α-quartz SiO2 (space group P3_221), Ga(Si)–P(Si) pair, q = -1, S = 1/2, approximately C1 symmetry by r2SCAN on HSE06 geometries (remark: this charge is never the stable one) → net spin on all the Ga atoms 0.00 electrons, net spin on all the O atoms 0.46 electrons, net spin on all the P atoms 0.52 electrons, net spin on all the Si atoms 0.01 electrons
bixbyite In2O3, Ga(In)–Vac(In) pair, 0 charge state, spin-1/2, at In sites with 6 and 6 O neighbors at average distances of 2.19 and 2.19 Å respectively, near-C1 symmetry by r2SCAN on HSE06 geometries → net spin on all the Ga atoms 0.00 electrons, net spin on all the In atoms -0.01 electrons, net spin on all the O atoms 1.01 electrons
rutile SnO2 (space group P4_2/mnm), Ga(Sn), spin-1/2 center with charge 0 and roughly C_2v symmetry by PBEsol on HSE06 geometries → net spin on all the Ga atoms -0.01 electrons, net spin on all the O atoms 1.03 electrons, net spin on all the Sn atoms -0.03 electrons
Ga1 In1 O4 Zn1 (space group P2/m), H(i)–O(i) pair, Ga/Zn order: rows, net charge: 0, spin: 1/2, symmetry: ~C1 by DD-PBE0 on HSE06 geometries (remark: this charge is never the stable one) → net spin on all the Ga atoms -0.01 electrons, net spin on all the H atoms 0.00 electrons, net spin on all the In atoms 0.00 electrons, net spin on all the O atoms 1.00 electrons, net spin on all the Zn atoms 0.01 electrons
3C-GaP, Vac(Ga)–Vac(P) pair, -1 charge state, S = 1/2, symmetry close to Cs by PBEsol on HSE06 geometries (remark: this charge is never the stable one) → net spin on all the Ga atoms 0.71 electrons, net spin on all the P atoms 0.29 electrons
wurtzite GaN, Ge(N), +2 charge state, S = 3/2, near-C3v symmetry by DFT-HSE06 → net spin on all the Ga atoms 0.58 electrons, net spin on all the Ge atoms 1.29 electrons, net spin on all the N atoms 1.12 electrons
β-Ga2O3 (space group C2/m), Zn on Ga's site, charge +1, spin 1, on the Ga site with 4 O at a mean 1.84 Å, about Cs symmetry by DFT-HSE06 → net spin on all the Ga atoms -0.04 electrons, net spin on all the O atoms 2.04 electrons, net spin on all the Zn atoms 0.01 electrons